Computed values

Within ωB97M-V//ωB97X-D3(BJ), gaseous ZnCl(hfac) (name: chloro(hexafluoroacetylacetonato)zinc) is found to have a cation relaxation energy (E$_{relaxed}$ − E$_{neutral}$ geometry) of -0.46 eV and an energy of the optimised anion relative to the vertically formed anion of -0.46 eV.

Within transition-state theory on r2SCAN+rVV10, the etch step (*O)2SiF2 + HF(g) → (*O)SiF3 + *OH (HF breaking the Si-O back bond, with a neighbouring group of the surface as the proton's relay; once the site has reacted with 1 HF) on amorphous SiO2 with 4.1 OH per nm² (at a site where one Si atom starts bonded to F at 1.57, F at 1.58, O at 1.59, O at 1.61 Å, 1.45 nm² cell) (remark: this method missed its lab check on barriers; a lower path may exist; one patch of a glass that a learned potential made; one site of one small amorphous model; the surface is metastable, as it has a lower form) is found to have a log10 of the pseudo-first-order rate constant in s⁻¹ per free site, from the gas at 1 Torr and 250 °C of -9.9, a log10 of the pseudo-first-order rate constant in s⁻¹ per free site, from the gas at 1 Torr and 600 °C of -4.8, a log10 of the rate coefficient in s⁻¹ for crossing the activation barrier from the adsorbed state, 25 °C of -20.0, a log10 of the rate coefficient in s⁻¹ for crossing the activation barrier from the adsorbed state, 250 °C of -6.0 and a log10 of the rate coefficient in s⁻¹ for crossing the activation barrier from the adsorbed state, 600 °C of 1.5.

a pseudomorphic ruthenium film two atomic layers thick on (111)-oriented copper was studied in PBEsol (remark: the added element's arrangement is assumed), where its E$_{vac}$ − E$_F$ equals 5.1 eV.

the gas-phase dissociative electron attachment e⁻ + NMe2Pr → CH3NCH2CH2CH3⁻ + CH3 (parent molecule: N,N-dimethylpropylamine) was studied in r2SCAN-D4//ωB97X-D3(BJ) (remark: not checked against measurements), where its thermochemical reaction threshold ΔE(0 K) equals 2.30 eV.

CH4 adsorbed on Ru(10-11) was studied in detailed balance with unit sticking on rev-vdW-DF2 (remark: this method missed its lab check on binding energies), where its log10(k$_{des}$/s⁻¹) at 200 °C equals 11.5, its log10(k$_{des}$/s⁻¹) at 300 °C equals 11.6 and its log10(k$_{des}$/s⁻¹) at 400 °C equals 11.7.

Within HSE06 on r2SCAN+rVV10 geometries, zinc blende Ga0.75Sc0.25N with Lu on 16.7% of the cation sites (stress-free, one quasi-random Ga28Sc12Lu8N48 cell) (remark: not checked against measurements) is found to have a relative energy with respect to the wurtzite phase of 80.6 meV per formula unit.

Ga on Hf's site near the interface of amorphous HfO2 on amorphous InGaZn4O7 (0.7 Å into the amorphous HfO2 from interface 1, at a site bonded to 5 O) was studied in HSE06 (remark: one site in one model), where its integrated spin density in charge state +1 equals 0.00 μ_B, its shortest interatomic distance from the Ga atom to a bonded neighbour, O, charge state +1 equals 1.847 Å and its q$_{IAO}$(Ga), charge state +1 equals 1.02 e.

An Al$_\text{B}$ center in c-boron monoarsenide (uncharged) was studied in HSE06, where its diagonal element of the isotropic on-site force-constant matrix of Al equals 18.2 eV/Å².

gaseous NbO(OMe)⁻ (quartet, anion of: methoxooxoniobium) was studied in r2SCAN-D4//ωB97X-D3(BJ) (remark: the doublet is spin-contaminated, so the true gap may differ much; a ground state's spin is unsure), where its electronic energy of the doublet relative to the quartet equals 0.18 eV.

A C$_\text{i}$ center in β-gallium sesquioxide (C2/m) (total magnetic moment 0 μB for q = +4 and 1 μB for q = +3) was studied in HISS (remark: one charge is never the lowest (negative U); such values missed their lab check), where its vertical photoionisation energy for electron release from charge state +3 equals 4.45 eV.

Within PBEsol, a Hf$_\text{i}$ center in 4H-carborundum (P6$_3$mc) (in the lowest-energy configuration along its migration path) (remark: a rival form or path lies close; not checked against measurements) is found to have a lowest of the three principal elastic dipole components, charge +4, Fermi level pinned to the VBM (positive = lattice dilation) of 1.7 eV, an elastic dipole P$_{mid}$ (intermediate eigenvalue, positive for outward expansion of the crystal), charge +4, E$_F$ = VBM of 37.4 eV and a largest principal value of the elastic dipole tensor in charge state +4 with the Fermi level at the VBM (positive for lattice expansion) of 41.1 eV.

Within ωB97M-V//ωB97X-D3(BJ), the gas-phase dissociative electron attachment e⁻ + RuH2Cl2 → RuH2Cl⁻ + Cl (remark: not checked against measurements) is found to have a thermochemical reaction threshold ΔE(0 K) of 1.23 eV.